DFT results

According to DFT-r2SCAN, tetragonal Ga₄Pt (P4/mmm) has a net magnetization of 0.0 μB/atom. According to DFT-r2SCAN, cubic CsMnO₄ (F4̄3m) has a net magnetization of 0.0 μB/atom.